ordered CdSe0.8Te0.2 (R-3m, #166); r²SCAN (remark: without LO-TO splitting); top zone-centre optical mode 166 1/cm
BiBaLi (P-6m2, #187); rev-vdW-DF2; cell volume per atom 34 Å^3/atom
Rb2TeSOF4 (Cm); HSE (remark: doubtful: it includes the strain energy of another functional's geometry); ΔHf -1.9 eV per atom
K2TlAsCl6 (R3), -0.8% biaxial strain in the (11-20) plane; MACE-MPA-0 (machine-learned potential); frequency of the lowest Γ-point optical mode (negative values denote imaginary frequencies) 30.62 1/cm
PdPtRhY (Pmmm, #47); HSE; ΔHf -0.9 eV per atom
CuRh3 (P4/mmm, #123), with the lattice vectors of Ag3Cu; MS0; calculated VBM–CBM gap 0.0 eV
TiZrTa2N4 (P3m1, #156); HSEsol; density of electronic states g(E) within roughly 0.2 eV on either side of the Fermi level 0.257 states/eV per atom
Ir2HfSc (P4/mmm, #123); r²SCAN; cell volume per atom 17 Å^3/atom